{"formula": "Co7Fe", "sg": "Fm-3m", "xc": "r2SCAN meta-GGA", "cell volume per atom [Å³/atom]": 11.0}
{"formula": "F8K2Ni3", "sg": "P21/c", "xc": "r2SCAN+U", "cell volume per atom [Å³/atom]": 14.0}